an independent-particle absorption spectrum (r2SCAN+rVV10, shifted to HSE06's gap) predicts that MgHgO2 (R-3m) has an ε∞ (IPA) of 4.94, a Vd of 17.5, a polarization anisotropy of the absorption onset of 0.16 eV and a calculated absorption onset offset E_onset − Eg of 0.72 eV.

r2SCAN+rVV10 with independent particles and HSE06's gap predicts that CaLi4Sn4Te7 (P21/m) has an ε∞ (IPA) of 18.00, a polarization anisotropy of the absorption onset of 0.21 eV, a theoretical maximum solar cell efficiency for a film 30 nm thick of 15.4 % and an absorption coefficient at 589 nm of 62.36 per μm.

r2SCAN+rVV10 with independent particles and r2SCAN+rVV10's gap gives InLiSe4Sn (I-4) an ε∞ (IPA) of 7.00 and a polarization anisotropy of the absorption onset of 0.03 eV.

r2SCAN with independent particles and HSE06's gap predicts that F9Hg6PTe4 (R-3) has an ε∞ (IPA) of 4.20, a Vd of 11.5, a polarization anisotropy of the absorption onset of 0.01 eV, a theoretical maximum solar cell efficiency for a film 500 nm thick of 0.0 % and an absorption coefficient at 589 nm of 0.00 per μm.